Q: What does DFT-PBE give for a neutral Se vacancy (5-fold site) in Ni6MnSe8 (space group Fm-3m) (30-atom cell, from the pure elements)?
A: The defect formation energy is 1.36 eV.

Q: What does SevenNet-l3i5 (machine-learned potential) give for the Li_i⁰ defect in GeSi2Sn (space group P-4m2) (32-atom cell, from the pure elements)?
A: The defect formation energy is -0.18 eV.